Simulation summary

When a neutral Sn vacancy in orthorhombic SnGa2Ti5 in Fmmm (32-atom simulation cell) is calculated with PBEsol, the density of states within about 0.4 eV of the Fermi level is 1.113 states/eV per atom.